DFT results

rev-vdW-DF2 gives the reaction Rh(acac)(cod)* → Rh(cyclo[CH2CH2CHCHCH2CHCHCH])(acac)* + H* on Rh(111) precovered with 15.9 Zn per nm² (1.57 nm² cell, acac: acetylacetonate, cod: 1,5-cyclooctadiene) (remark: this method missed its lab check on clean surfaces' barriers; it binds differently on the clean surface) an energy of the transition state less that on the clean surface, both relative to the gas of 2.71 eV.
r2SCAN+rVV10//rev-vdW-DF2 predicts that SiH<sub>3</sub>N(CH<sub>3</sub>)<sub>2</sub>* ⟶ SiH<sub>2</sub>N(CH<sub>3</sub>)<sub>2</sub>* + H* on a 4.0 nm⁻² Cp-precovered, Si-terminated CoSi<sub>2</sub>(111) surface (slab cell with a surface area of 1.49 nm²) (remark: the same calculation in rev-vdW-DF2 missed its lab check on clean surfaces' barriers; the layer has a lower arrangement that the search missed; the saddle has no imaginary mode on a rigid slab; the layer rearranges into a higher form than its reference, and a lower one may exist; the clean surface was searched harder than the layer; it binds differently on the clean surface; the clean surface's cell may differ in width; the clean surface's value is doubtful) has an energy of the transition state less that on the clean surface, both relative to the gas of 1.38 eV.
optB88-vdW//rev-vdW-DF2 gives SiHCl<sub>3</sub>* dissociation into SiHCl<sub>2</sub>* and Cl* on the Si-terminated (112) surface of tetragonal MoSi<sub>2</sub> with 5.6 preadsorbed I atoms per nm² (slab cell with a surface area of 1.24 nm²) (remark: the same calculation in rev-vdW-DF2 missed its lab check on clean surfaces' barriers; the barrier may be too high, as the path starts above the reactants' lowest state; the surface itself rearranges; the layer rearranges into a higher form than its reference, and a lower one may exist; the search may have missed a lower arrangement of the layer; it binds differently on the clean surface) an energy of the transition state less that on the clean surface, both relative to the gas of 1.12 eV.
rev-vdW-DF2 predicts that the reaction IrF6* → IrF5* + F* on Ir(211) precovered with 3.7 Si per nm² (1.09 nm² cell) (remark: this method missed its lab check on clean surfaces' barriers; the clean surface was searched harder than the layer; the clean surface's value is doubtful; further bonds break past the saddle; it binds differently on the clean surface) has an energy of the transition state less that on the clean surface, both relative to the gas of -1.08 eV.